Relaxed structures from a DFT study of one H2 molecule in amorphous MgAl2O4

They can include metastable forms, forms that only their symmetry keeps from distorting, and reference structures, such as a clean host or a free molecule. Many lattices were held, and may come from another functional. Learned potentials proposed many of the starting structures, and made any amorphous part.

A cell of the film with one added H2 (30 Al, 2 H, 15 Mg and 60 O atoms), relaxed in r2SCAN+rVV10:
107
Lattice="10.4518 0.0204 -0.0402 0.0217 10.2673 0.183 -0.0397 0.1806 10.4863" pbc="T T T"
O 2.287 0.407 0.184
O 7.102 3.309 0.296
O 1.294 7.881 0.383
Al 6.513 5.014 0.5
O 3.915 7.97 0.528
Mg 5.003 9.574 0.454
Mg 9.915 6.545 0.599
O 8.545 8.116 0.645
Al 0.888 9.577 0.721
Al 8.324 9.955 0.69
H 0.801 2.434 0.808
Al 8.774 2.962 1.036
O 6.483 6.738 0.977
Mg 5.485 2.545 1.231
O 9.435 4.65 1.178
O 3.529 2.918 1.347
H 0.571 2.071 1.421
O 8.482 1.182 1.51
Al 2.521 4.339 1.503
Al 3.018 1.241 1.599
Al 2.599 7.57 1.628
O 4.623 0.608 1.727
O 6.66 9.455 1.671
O 3.23 5.92 1.983
O 5.891 4.548 2.187
Al 6.973 7.799 2.286
O 0.191 9.356 2.331
O 0.241 6.428 2.463
Al 4.844 5.846 2.765
Al 5.961 0.302 2.868
O 9.41 2.966 2.939
Al 10.185 4.736 2.855
O 6.309 2.112 3.039
O 1.537 4.071 2.993
O 2.596 8.634 3.021
O 2.076 1.147 3.053
Al 10.046 7.885 3.128
O 5.466 7.399 3.307
Al 8.577 1.328 3.389
O 8.33 7.623 3.388
Al 5.81 3.593 3.941
Al 1.268 9.816 3.855
O 4.292 4.683 4.032
O 7.465 10.187 4.027
Mg 0.755 2.358 4.081
O 10.153 0.67 4.164
Mg 4.098 8.543 4.293
Al 2.612 4.465 4.424
O 4.961 10.263 4.509
Mg 3.479 1.306 4.721
O 10.094 4.839 4.666
O 0.405 8.318 4.652
O 6.976 4.569 4.816
Mg 7.756 8.503 5.018
O 8.127 1.91 5.176
O 2.412 2.959 5.324
Mg 6.399 0.998 5.353
O 5.096 2.519 5.394
O 2.192 10.166 5.408
Mg 8.672 3.755 5.467
O 2.143 5.79 5.458
Al 9.508 1.019 5.875
O 0.094 2.42 6.075
Al 0.51 5.473 6.073
Al 6.672 5.594 6.201
O 6.72 7.328 6.176
O 3.901 8.137 6.251
Al 10.432 8.37 6.284
O 9.026 9.443 6.32
O 9.89 6.758 6.629
Mg 3.555 6.304 6.706
Al 2.688 9.312 6.822
O 5.088 5.054 6.873
Al 1.58 2.874 6.977
Al 4.929 3.295 6.974
O 8.096 4.949 7.187
Mg 5.564 8.504 7.253
O 6.51 10.256 7.291
O 0.984 4.48 7.489
O 1.24 8.58 7.506
O 9.133 0.99 7.662
O 6.286 2.679 7.936
O 3.41 2.986 7.923
O 3.485 10.332 7.931
Al 8.161 9.785 7.99
Al 8.82 6.411 8.087
O 1.315 1.819 8.479
O 8.261 8.093 8.463
Al 6.091 1.054 8.558
O 3.166 6.561 8.628
Mg 7.623 3.834 8.837
Al 3.028 1.247 8.95
Al 10.107 1.524 8.982
Mg 1.396 7.331 9.023
Mg 3.319 4.597 9.17
O 10.205 6.303 9.203
O 5.703 8.06 9.17
Mg 0.272 4.436 9.384
O 7.359 0.181 9.453
O 7.603 5.835 9.542
O 4.729 1.172 9.652
O 9.401 3.003 9.669
Al 4.444 7 9.818
Al 7.289 7.595 9.928
O 4.896 5.289 10.118
O 9.966 10.455 10.288
O 1.831 4.667 10.415

A cell of the film with one added H2 (30 Al, 2 H, 15 Mg and 60 O atoms), relaxed in r2SCAN+rVV10:
107
Lattice="10.4518 0.0204 -0.0402 0.0217 10.2673 0.183 -0.0397 0.1806 10.4863" pbc="T T T"
O 2.255 0.452 0.192
O 7.145 3.338 0.338
O 1.302 7.888 0.39
Mg 5.016 9.585 0.446
Al 6.49 5.02 0.499
O 3.928 7.982 0.514
Mg 9.963 6.569 0.587
O 8.552 8.112 0.648
Al 0.886 9.589 0.731
Al 8.33 9.946 0.679
Al 8.839 2.924 1.008
O 9.718 4.536 1.027
O 6.496 6.736 0.99
Mg 5.49 2.568 1.247
O 3.537 2.932 1.372
O 8.484 1.163 1.499
Al 2.528 4.353 1.497
Al 3.01 1.262 1.601
Al 2.622 7.596 1.619
O 4.614 0.618 1.718
O 6.653 9.466 1.665
O 3.217 5.943 1.997
O 5.84 4.551 2.186
Al 6.957 7.821 2.292
O 0.18 9.361 2.331
O 0.155 6.427 2.482
H 8.257 5.33 2.564
Al 10.191 4.716 2.831
Al 4.821 5.857 2.784
Al 5.947 0.318 2.863
O 9.411 2.962 2.88
O 2.051 1.167 3.041
O 6.296 2.129 3.047
O 1.546 4.082 2.987
O 2.595 8.662 3.005
Al 10.017 7.909 3.138
H 8.081 5.236 3.291
O 5.454 7.411 3.308
Al 8.568 1.334 3.375
O 8.303 7.703 3.409
Al 1.255 9.833 3.85
Al 5.786 3.599 3.959
O 7.443 10.211 4.028
Mg 0.735 2.374 4.071
O 4.283 4.707 4.065
O 10.138 0.677 4.155
Mg 4.084 8.564 4.286
Al 2.595 4.468 4.432
O 4.945 10.281 4.503
O 0.415 8.327 4.646
Mg 3.462 1.321 4.715
O 10.122 4.771 4.677
O 6.966 4.568 4.843
Mg 7.699 8.53 5.036
O 8.123 1.921 5.166
Mg 6.392 1.01 5.344
O 2.395 2.961 5.329
O 5.087 2.526 5.403
O 2.183 10.186 5.407
Mg 8.679 3.742 5.531
O 2.13 5.784 5.478
Al 9.497 1.007 5.862
O 0.073 2.412 6.082
Al 0.508 5.436 6.099
Al 6.657 5.598 6.232
O 6.677 7.332 6.187
O 3.879 8.144 6.225
Al 10.414 8.349 6.269
O 9.008 9.425 6.302
O 9.877 6.734 6.61
Mg 3.56 6.312 6.683
Al 2.666 9.311 6.813
O 5.076 5.045 6.897
Al 1.557 2.865 6.984
Al 4.929 3.286 6.989
O 8.083 4.948 7.207
Mg 5.516 8.527 7.264
O 6.505 10.255 7.279
O 0.968 4.459 7.533
O 1.219 8.576 7.493
O 9.125 0.963 7.646
O 6.297 2.679 7.945
O 3.413 2.961 7.926
Al 8.153 9.764 7.977
O 3.499 10.272 7.955
Al 8.84 6.402 8.093
O 1.326 1.752 8.431
O 8.27 8.079 8.46
Al 6.098 1.047 8.553
O 3.183 6.588 8.603
Al 3.035 1.235 8.932
Mg 7.64 3.822 8.859
Al 10.125 1.483 8.951
Mg 1.411 7.337 9.014
Mg 3.319 4.612 9.123
O 10.227 6.319 9.195
O 5.721 8.054 9.169
O 4.733 1.167 9.64
Mg 0.235 4.443 9.555
O 7.631 5.826 9.572
O 7.378 10.429 9.628
O 9.408 2.934 9.655
Al 4.449 7.007 9.802
Al 7.304 7.588 9.932
O 4.899 5.294 10.098
O 9.966 10.431 10.273
O 1.895 4.701 10.398

A cell of the film with one added H2 (30 Al, 2 H, 15 Mg and 60 O atoms), relaxed in r2SCAN+rVV10:
107
Lattice="10.4518 0.0204 -0.0402 0.0217 10.2673 0.183 -0.0397 0.1806 10.4863" pbc="T T T"
O 2.218 0.469 0.202
O 7.095 3.316 0.335
O 1.282 7.906 0.403
O 3.931 8.051 0.448
Al 6.482 5.013 0.511
Mg 5.017 9.632 0.463
Mg 9.873 6.561 0.612
O 8.481 8.101 0.679
Al 8.293 9.948 0.704
Al 0.853 9.598 0.756
Al 8.774 2.928 1.042
O 6.402 6.749 0.969
O 9.562 4.573 1.108
Mg 5.468 2.569 1.27
O 3.537 2.939 1.442
O 8.455 1.17 1.529
Al 2.518 4.351 1.535
Al 2.981 1.267 1.616
Al 2.657 7.652 1.559
O 4.593 0.635 1.737
O 6.628 9.479 1.689
O 3.258 5.965 1.844
O 5.87 4.573 2.216
Al 6.912 7.814 2.279
O 0.105 9.357 2.339
O 0.075 6.426 2.493
Al 4.8 5.87 2.757
Al 5.923 0.324 2.885
O 9.37 2.979 2.94
Al 10.166 4.716 2.866
O 2.581 8.762 2.916
O 1.99 1.186 3.036
O 1.53 4.126 3.03
O 6.284 2.134 3.069
Al 9.943 7.91 3.146
O 5.387 7.437 3.289
Al 8.527 1.336 3.402
O 8.236 7.642 3.418
H 1.789 6.486 3.52
Al 1.204 9.844 3.833
Al 5.765 3.625 3.96
O 4.223 4.732 4.035
O 7.416 10.202 4.047
Mg 0.703 2.363 4.095
H 2.233 6.715 4.067
O 10.098 0.667 4.166
Mg 4.029 8.599 4.272
Al 2.567 4.455 4.517
O 4.919 10.292 4.523
O 0.374 8.318 4.643
Mg 3.431 1.321 4.721
O 10.104 4.808 4.708
O 6.942 4.586 4.84
Mg 7.67 8.523 5.04
O 8.084 1.916 5.187
O 2.357 2.912 5.346
Mg 6.353 1.027 5.364
O 5.048 2.552 5.405
O 2.174 10.146 5.369
Mg 8.634 3.752 5.482
O 2.129 5.593 5.772
Al 9.455 1.002 5.882
O 0.042 2.392 6.07
Al 0.441 5.369 6.213
Al 6.646 5.606 6.234
O 6.652 7.339 6.187
O 3.835 8.118 6.217
Al 10.393 8.343 6.278
O 8.986 9.421 6.321
O 9.87 6.735 6.661
Mg 3.578 6.306 6.784
Al 2.642 9.31 6.804
O 5.079 5.048 6.916
Al 1.508 2.835 7.008
Al 4.889 3.296 7.003
O 8.062 4.956 7.222
Mg 5.483 8.535 7.239
O 6.479 10.253 7.287
O 1.198 8.593 7.5
O 0.791 4.35 7.631
O 9.075 0.973 7.671
O 6.257 2.669 7.946
O 3.36 2.972 7.937
O 3.496 10.293 7.915
Al 8.121 9.76 7.993
Al 8.821 6.398 8.129
O 1.288 1.683 8.419
O 8.26 8.079 8.486
Al 6.057 1.042 8.555
O 3.127 6.552 8.678
Al 2.998 1.216 8.93
Mg 7.602 3.811 8.859
Al 10.089 1.478 8.976
Mg 1.372 7.363 9.034
O 5.7 7.989 9.107
Mg 3.268 4.578 9.191
O 10.208 6.319 9.239
O 4.689 1.171 9.641
Mg 0.177 4.43 9.582
O 7.625 5.822 9.604
O 9.378 2.92 9.715
O 7.32 10.413 9.652
Al 4.444 6.981 9.826
Al 7.257 7.586 9.925
O 4.892 5.254 10.096
O 9.92 10.418 10.292
O 1.825 4.58 10.452

A cell of the film with one added H2 (30 Al, 2 H, 15 Mg and 60 O atoms), relaxed in r2SCAN+rVV10:
107
Lattice="10.4518 0.0204 -0.0402 0.0217 10.2673 0.183 -0.0397 0.1806 10.4863" pbc="T T T"
O 2.297 0.468 0.186
O 7.169 3.319 0.298
O 1.334 7.896 0.402
Mg 5.04 9.594 0.426
Al 6.539 5.016 0.488
O 3.951 8.002 0.493
Mg 9.951 6.563 0.613
O 8.546 8.114 0.618
Al 0.931 9.601 0.729
Al 8.361 9.961 0.661
O 6.471 6.757 0.932
Al 8.85 2.941 1.018
O 9.639 4.587 1.094
Mg 5.54 2.498 1.171
O 3.622 2.926 1.396
O 8.533 1.175 1.494
Al 2.622 4.35 1.488
Al 3.045 1.269 1.604
Al 2.667 7.605 1.618
O 6.687 9.506 1.624
O 4.626 0.582 1.721
O 3.295 5.953 1.963
O 5.974 4.589 2.195
Al 7.001 7.849 2.2
O 0.237 9.376 2.332
O 0.198 6.429 2.5
Al 10.279 4.709 2.833
Al 4.905 5.874 2.758
Al 5.972 0.311 2.855
O 9.444 2.975 2.905
O 2.084 1.173 3.041
O 6.324 2.119 3.004
O 1.614 4.086 2.961
O 2.634 8.651 3.022
Al 10.074 7.93 3.129
O 5.523 7.438 3.278
O 8.346 7.769 3.296
Al 8.604 1.327 3.371
Al 5.836 3.594 3.915
Al 1.297 9.843 3.859
O 4.335 4.702 4.011
O 7.469 10.212 4.015
Mg 0.774 2.375 4.088
O 10.173 0.675 4.152
Mg 4.137 8.547 4.284
Al 2.658 4.465 4.417
O 4.978 10.272 4.503
Mg 3.505 1.326 4.697
O 10.236 4.737 4.683
H 8.316 6.288 4.683
O 0.449 8.327 4.657
O 6.978 4.527 4.862
Mg 7.686 8.5 4.986
O 8.16 1.914 5.159
Mg 6.428 1.009 5.334
O 2.433 2.964 5.316
H 8.7 6.38 5.311
O 5.113 2.516 5.373
O 2.195 10.233 5.427
Mg 8.716 3.748 5.48
O 2.214 5.777 5.475
Al 9.532 1.001 5.857
O 0.111 2.403 6.09
Al 0.612 5.412 6.114
Al 6.685 5.613 6.219
O 6.602 7.357 6.173
O 3.863 8.166 6.218
Al 0.005 8.341 6.325
O 9.018 9.399 6.276
Mg 3.622 6.331 6.691
O 10.04 6.722 6.695
Al 2.685 9.35 6.825
O 5.107 5.04 6.897
Al 1.611 2.838 6.974
Al 4.975 3.283 6.958
O 8.134 4.982 7.196
Mg 5.489 8.582 7.256
O 6.536 10.268 7.269
O 1.055 4.436 7.545
O 1.233 8.653 7.528
O 9.177 0.936 7.639
O 6.348 2.684 7.914
O 3.464 2.938 7.909
Al 8.179 9.751 7.951
O 3.578 10.265 7.971
Al 8.911 6.39 8.12
O 1.373 1.732 8.421
O 8.311 8.062 8.433
Al 6.143 1.062 8.54
O 3.206 6.59 8.612
Mg 7.681 3.829 8.836
Al 3.089 1.247 8.929
Al 10.167 1.48 8.947
Mg 1.438 7.367 9.019
Mg 3.351 4.61 9.095
O 5.74 8.061 9.139
O 10.28 6.303 9.24
Mg 0.305 4.428 9.52
O 7.675 5.824 9.571
O 7.42 10.434 9.603
O 4.793 1.208 9.655
O 9.468 2.946 9.665
Al 4.488 7.003 9.809
Al 7.317 7.589 9.888
O 4.932 5.279 10.091
O 10.002 10.433 10.276
O 1.942 4.63 10.403

A cell of the film with one added H2 (30 Al, 2 H, 15 Mg and 60 O atoms), relaxed in r2SCAN+rVV10:
107
Lattice="10.5598 -0.0863 -0.0807 -0.0863 10.4013 -0.0627 -0.0807 -0.0627 10.5396" pbc="T T T"
O 9.003 1.085 -0.055
Al 0.283 9.249 0.008
O 5.919 5.769 0.054
O 10.457 3.314 0.452
O 1.901 8.729 0.552
Mg 2.756 0.147 0.723
Al 8.948 4.144 0.906
O 0.614 6.141 0.944
O 7.485 3.181 0.993
O 2.684 2.318 1.155
Al 1.914 7.231 1.376
H 8.368 7.558 1.419
O 5.711 8.705 1.385
O 10.041 9.516 1.474
Al 9.498 0.744 1.59
Mg 5.397 6.774 1.647
Al 1.078 2.915 1.697
H 8.33 6.857 1.676
O 3.418 6.402 1.794
O 5.538 1.427 2.276
Al 7.022 2.3 2.417
Al 5.323 10.086 2.389
O 9.304 4.757 2.512
O 3.5 10.226 2.475
O 0.253 1.663 2.557
O 1.622 4.312 2.637
O 8.129 0.906 2.703
Al 0.286 5.641 2.68
Mg 3.828 2.104 2.902
Al 3.24 5.033 2.87
O 4.604 3.987 2.982
O 1.052 7.355 3.031
Mg 10.34 8.883 3.306
O 6.102 6.354 3.431
O 7.16 3.391 3.813
O 8.46 8.518 3.921
O 6.137 9.718 3.882
Al 5.945 4.645 3.957
Al 2.984 9.629 4.07
Al 7.881 10.262 4.123
Mg 8.947 4.278 4.415
Al 7.185 7.412 4.438
O 1.285 9.888 4.379
Mg 0.562 1.38 4.52
O 3.292 7.985 4.548
O 2.529 2.451 4.561
O 2.939 5.445 4.564
O 0.416 5.501 4.574
Al 1.843 6.881 4.582
O 9.53 0.297 4.998
Al 1.582 4.067 5.105
O 4.112 0.25 5.167
O 8.132 6.059 5.204
O -0.024 3.142 5.35
Mg 4.564 6.79 5.516
O 5.672 4.967 5.693
O 6.096 8.025 5.746
Al 5.617 9.803 5.717
O 7.218 0.481 5.861
Al 3.296 1.623 6.001
O 1.108 7.42 6.062
Mg 9.729 6.855 6.158
Mg 0.964 9.429 6.347
O 8.131 3.72 6.422
Mg 6.69 2.322 6.575
Al 8.888 0.018 6.701
O 2.287 4.038 6.738
Al 7.28 5.317 6.707
O 9.614 8.768 6.786
O 1.935 0.853 6.864
Al 9.709 3.011 6.854
O 4.631 2.354 6.953
Mg 4.258 4.384 7.049
O 3.723 6.429 7.295
O 5.021 10.101 7.44
O 9.615 1.41 7.55
Al 2.1 7.104 7.505
O 8.358 6.486 7.742
O 2.247 8.826 7.848
O 7.961 9.868 8.148
O 10.396 3.819 8.219
O 6.233 5.064 8.214
Al 1.585 4.311 8.348
Al 8.611 8.239 8.343
O 1.14 6.064 8.449
Al 3.837 9.224 8.391
O 6.846 2.019 8.518
Al 1.948 0.83 8.607
Al 5.162 1.208 8.763
O 1.856 2.536 9.073
Mg 4.403 6.108 9.242
O 3.506 0.349 9.355
Al 7.659 0.697 9.36
Mg 10.3 2.078 9.399
Al 7.2 6.088 9.425
O 3.079 4.653 9.453
O 9.942 7.986 9.465
O 4.496 8.067 9.483
Mg 10.222 6.007 9.608
O 7.259 7.841 9.572
O 0.861 0.313 9.887
O 4.768 2.566 9.861
Mg 6.351 3.648 9.911
O 6.118 0.091 10.002
O 8.504 5.151 10.126
Al 3.175 3.053 10.159
Al 5.936 8.769 10.214

A cell of the film with one added H2 (30 Al, 2 H, 15 Mg and 60 O atoms), relaxed in r2SCAN+rVV10:
107
Lattice="10.5598 -0.0863 -0.0807 -0.0863 10.4013 -0.0627 -0.0807 -0.0627 10.5396" pbc="T T T"
O 9.002 1.078 -0.054
O 5.927 5.766 0.046
Al 0.285 9.257 0.019
O 10.462 3.334 0.439
O 1.911 8.753 0.565
Mg 2.751 0.172 0.739
O 7.517 3.192 0.929
Al 8.96 4.181 0.893
O 0.647 6.16 0.942
O 2.675 2.327 1.155
Al 1.932 7.257 1.39
O 5.714 8.709 1.399
O 10.043 9.511 1.484
Al 9.498 0.736 1.589
Mg 5.398 6.778 1.638
Al 1.07 2.923 1.691
O 3.426 6.41 1.796
O 5.546 1.447 2.207
Al 7.039 2.313 2.341
Al 5.325 10.109 2.376
O 9.313 4.808 2.491
O 3.505 10.263 2.5
O 0.247 1.669 2.55
O 1.624 4.314 2.64
O 8.12 0.914 2.693
Al 0.301 5.66 2.673
Mg 3.84 2.116 2.885
Al 3.242 5.038 2.865
O 4.611 4 2.96
O 1.054 7.365 3.037
Mg 10.323 8.891 3.323
O 6.108 6.366 3.419
O 7.209 3.459 3.695
Al 5.96 4.663 3.921
O 8.422 8.514 3.86
O 6.1 9.784 3.896
Al 2.985 9.63 4.085
Al 7.861 10.262 4.113
Mg 8.964 4.291 4.382
Al 7.199 7.392 4.435
O 1.283 9.882 4.387
Mg 0.554 1.367 4.511
O 3.298 7.978 4.535
H 5.835 2.35 4.574
O 2.54 2.439 4.572
O 2.943 5.442 4.561
O 0.42 5.5 4.574
Al 1.847 6.881 4.582
H 5.356 1.856 4.879
O 9.521 0.269 4.976
Al 1.585 4.059 5.092
O 4.073 0.215 5.245
O 8.146 6.049 5.207
O -0.028 3.135 5.327
Mg 4.565 6.776 5.503
O 5.676 4.937 5.673
O 6.1 8.011 5.726
Al 5.614 9.779 5.742
O 7.228 0.446 5.888
Al 3.254 1.615 6.048
O 1.119 7.416 6.064
Mg 9.749 6.82 6.19
O 8.111 3.689 6.395
Mg 0.964 9.418 6.358
Mg 6.678 2.284 6.617
Al 8.885 -0.002 6.697
O 2.287 4.018 6.728
Al 7.28 5.295 6.697
Al 9.699 2.992 6.828
O 9.606 8.747 6.774
O 1.885 0.845 6.885
O 4.572 2.309 7.076
Mg 4.254 4.37 7.062
O 3.733 6.417 7.29
O 9.609 1.398 7.532
Al 2.112 7.094 7.503
O 5.042 10.07 7.468
O 8.343 6.482 7.741
O 2.255 8.812 7.857
O 10.386 3.804 8.189
O 6.24 5.045 8.21
O 7.974 9.863 8.163
Al 1.575 4.296 8.333
Al 8.614 8.235 8.348
O 1.129 6.05 8.424
Al 3.84 9.219 8.413
O 6.84 2.017 8.54
Al 1.935 0.832 8.625
Al 5.137 1.22 8.771
O 1.847 2.541 9.078
Mg 4.408 6.105 9.241
O 3.495 0.348 9.362
Al 7.649 0.688 9.372
Mg 10.281 2.084 9.393
O 3.082 4.652 9.43
Al 7.211 6.091 9.418
O 9.964 7.999 9.452
O 4.499 8.058 9.502
Mg 10.252 6.039 9.624
O 7.271 7.842 9.59
O 0.854 0.324 9.906
O 4.765 2.56 9.904
Mg 6.338 3.646 9.895
O 6.109 0.087 10.013
O 8.536 5.214 10.14
Al 3.171 3.061 10.16
Al 5.943 8.767 10.225

A cell of the film with one added H2 (30 Al, 2 H, 15 Mg and 60 O atoms), relaxed in r2SCAN+rVV10:
107
Lattice="10.5598 -0.0863 -0.0807 -0.0863 10.4013 -0.0627 -0.0807 -0.0627 10.5396" pbc="T T T"
Al 0.311 9.258 -0.01
O 5.952 5.81 0.062
H 4.659 0.309 0.506
O 10.473 3.351 0.461
O 1.927 8.749 0.55
Mg 2.735 0.174 0.758
H 4.663 0.964 0.862
Al 8.958 4.176 0.926
O 7.498 3.201 1.017
O 0.627 6.177 0.961
O 2.719 2.355 1.161
Al 1.933 7.261 1.39
O 5.739 8.754 1.374
O 10.062 9.527 1.45
Al 9.522 0.758 1.562
Mg 5.41 6.817 1.646
Al 1.102 2.94 1.693
O 3.436 6.421 1.787
Al 5.297 10.091 2.43
O 5.574 1.454 2.488
O 0.29 1.665 2.538
Al 7.061 2.327 2.459
O 9.312 4.806 2.52
O 3.479 10.222 2.545
O 1.636 4.332 2.649
O 8.153 0.915 2.68
Al 0.301 5.67 2.691
Al 3.258 5.059 2.872
Mg 3.828 2.139 2.971
O 4.62 4.014 2.993
O 1.084 7.378 3.05
Mg 10.362 8.906 3.291
O 6.096 6.377 3.433
O 7.196 3.429 3.84
O 8.486 8.51 3.868
O 6.158 9.65 3.883
Al 5.962 4.669 3.968
Al 2.99 9.634 4.128
Al 7.897 10.257 4.087
Mg 8.971 4.318 4.421
Al 7.187 7.442 4.419
O 1.289 9.883 4.411
Mg 0.583 1.386 4.52
O 2.55 2.464 4.573
O 0.418 5.524 4.581
O 2.947 5.458 4.565
Al 1.857 6.893 4.61
O 3.305 7.994 4.605
O 9.539 0.31 4.957
Al 1.604 4.084 5.101
O 4.136 0.266 5.193
O 8.13 6.083 5.19
O 0.002 3.155 5.338
Mg 4.59 6.791 5.538
O 5.686 4.96 5.711
Al 5.653 9.797 5.714
O 7.238 0.501 5.82
O 6.131 8.018 5.768
Al 3.307 1.637 6.018
Mg 9.731 6.875 6.112
O 1.123 7.387 6.107
O 8.169 3.755 6.415
Mg 0.991 9.413 6.364
Mg 6.724 2.359 6.521
Al 8.919 0.037 6.66
O 2.314 4.048 6.731
Al 7.304 5.344 6.705
O 9.641 8.781 6.739
O 1.918 0.876 6.846
Al 9.74 3.038 6.845
O 4.645 2.347 6.997
Mg 4.28 4.396 7.125
O 3.76 6.448 7.309
O 5.08 10.092 7.415
O 9.635 1.434 7.535
Al 2.135 7.104 7.537
O 8.399 6.501 7.728
O 2.28 8.831 7.84
O 8.013 9.878 8.106
O 10.435 3.852 8.204
O 6.273 5.087 8.225
Al 1.635 4.313 8.347
Al 8.654 8.251 8.316
Al 3.876 9.246 8.364
O 6.89 2.057 8.468
O 1.247 6.062 8.549
Al 1.952 0.855 8.587
Al 5.201 1.235 8.681
O 1.869 2.56 9.09
O 3.526 0.398 9.239
Mg 4.448 6.149 9.242
Al 7.721 0.731 9.292
Mg 10.325 2.124 9.398
O 3.224 4.602 9.353
Al 7.237 6.112 9.433
O 10.002 7.999 9.419
O 4.541 8.108 9.478
Mg 10.259 6.018 9.613
O 7.324 7.859 9.579
O 6.201 0.094 9.908
O 0.893 0.332 9.89
O 4.839 2.525 9.899
Mg 6.388 3.661 9.907
Al 3.239 3.036 10.142
O 8.534 5.18 10.141
Al 5.998 8.794 10.2
O 8.952 1.059 10.457

A cell of the film with one added H2 (30 Al, 2 H, 15 Mg and 60 O atoms), relaxed in r2SCAN+rVV10:
107
Lattice="10.5598 -0.0863 -0.0807 -0.0863 10.4013 -0.0627 -0.0807 -0.0627 10.5396" pbc="T T T"
O 8.961 1.174 -0.075
O 5.879 5.859 0.039
Al 0.238 9.338 -0.009
O 10.416 3.404 0.431
O 1.855 8.819 0.538
Mg 2.711 0.235 0.705
Al 8.906 4.23 0.888
O 0.571 6.23 0.929
O 7.444 3.268 0.973
O 2.641 2.408 1.137
Al 1.87 7.321 1.362
O 5.669 8.794 1.368
H 8.294 7.676 1.472
O 9.993 9.602 1.456
Al 9.453 0.832 1.57
Mg 5.354 6.863 1.631
H 8.273 6.942 1.613
Al 1.035 3.003 1.678
O 3.374 6.488 1.774
O 5.493 1.516 2.26
Al 6.978 2.388 2.398
Al 5.278 10.174 2.372
O 0.211 1.748 2.535
O 9.26 4.844 2.494
O 3.455 10.314 2.458
O 1.576 4.399 2.623
O 8.083 0.994 2.683
Al 0.241 5.73 2.664
Mg 3.783 2.192 2.885
Al 3.194 5.121 2.853
O 4.558 4.074 2.966
O 1.007 7.444 3.016
Mg 10.294 8.973 3.29
O 6.05 6.442 3.418
O 7.114 3.479 3.795
Al 5.898 4.731 3.943
O 8.415 8.605 3.904
O 6.091 9.803 3.864
Al 2.939 9.717 4.054
Al 7.922 -0.05 4.167
Mg 8.901 4.365 4.396
Al 7.138 7.5 4.42
O 1.24 9.975 4.363
Mg 0.518 1.467 4.5
O 2.485 2.537 4.543
O 2.893 5.534 4.545
O 3.246 8.073 4.533
O 0.368 5.591 4.557
Al 1.797 6.969 4.567
O 9.483 0.388 4.976
Al 1.538 4.154 5.084
O 4.068 0.338 5.15
O 8.084 6.145 5.185
O -0.068 3.23 5.328
Mg 4.52 6.875 5.497
O 5.626 5.048 5.68
O 6.051 8.113 5.729
Al 5.573 9.889 5.7
O 7.172 0.569 5.842
Al 3.251 1.711 5.985
Mg 9.682 6.944 6.133
O 1.064 7.502 6.051
Mg 0.923 9.514 6.332
O 8.088 3.806 6.402
Mg 6.644 2.411 6.556
Al 8.845 0.107 6.68
O 2.243 4.124 6.716
Al 7.237 5.404 6.69
O 1.891 0.939 6.847
Al 9.667 3.099 6.833
O 9.571 8.856 6.763
O 4.584 2.438 6.944
Mg 4.212 4.471 7.045
O 3.683 6.52 7.277
O 4.979 10.186 7.423
O 9.575 1.498 7.529
Al 2.059 7.19 7.493
O 8.318 6.574 7.721
O 2.204 8.913 7.833
O 7.921 9.956 8.129
O 10.356 3.908 8.196
O 6.195 5.15 8.2
Al 1.546 4.395 8.328
Al 8.569 8.326 8.322
O 1.112 6.149 8.448
Al 3.795 9.311 8.375
O 6.805 2.107 8.498
Al 1.905 0.916 8.589
Al 5.12 1.294 8.743
O 1.813 2.623 9.056
Mg 4.365 6.198 9.224
O 3.462 0.436 9.337
Al 7.617 0.784 9.34
Mg 10.258 2.167 9.379
O 3.058 4.728 9.413
Al 7.16 6.177 9.411
O 9.902 8.075 9.442
O 4.453 8.156 9.468
Mg 10.183 6.098 9.592
O 7.216 7.93 9.55
O 0.818 0.401 9.87
O 4.731 2.644 9.852
Mg 6.309 3.733 9.891
O 6.077 0.177 9.983
Al 3.138 3.135 10.138
O 8.465 5.244 10.113
Al 5.895 8.857 10.196
